Calculated properties

hybrid DFT (HSE06) run on diamond cubic Si (space group Fd-3m), Sn on Si's site next to interstitial Co, charge +1, spin 1, about C2v symmetry, nucleus: Co with 9 Si at 2.40 to 2.77 Å and 1 Sn at 2.85 Å, part of the defect and with the most spin (remark: transition-metal guests' couplings missed their lab check; the orbital term is left out, and may be large) finished: ⁵⁹Co principal A value of smallest magnitude = -118 MHz, ⁵⁹Co principal hyperfine coupling constant (second largest in magnitude) = -119 MHz, largest-magnitude ⁵⁹Co principal HFCC Aii = -122 MHz, ⁵⁹Co isotropic HFC constant (core-electron contribution) = -229 MHz
hybrid DFT (HSE06) run on hexagonal La2O3 (space group P-3m1), Co on La's site, charge -2, spin 1, about C1 symmetry, nucleus: Co with 3 O at 1.91 to 2.29 Å and 2 La at 3.08 to 3.10 Å, part of the defect and with the most spin (remark: transition-metal guests' couplings missed their lab check; the orbital term is left out, and may be large) finished: ⁵⁹Co principal A value of smallest magnitude = -96.5 MHz, ⁵⁹Co principal hyperfine coupling constant (second largest in magnitude) = -132 MHz, largest-magnitude ⁵⁹Co principal HFCC Aii = -216 MHz, ⁵⁹Co isotropic HFC constant (core-electron contribution) = -252 MHz